{"formula": "CaF2", "sg": "Fm-3m, No. 225", "case": "interstitial C", "xc": "DD-RSH-CAM", "remark": "a lower state may be missing; the guest may have taken a host atom's site; this method missed its lab check", "highest stable charge [e]": 4}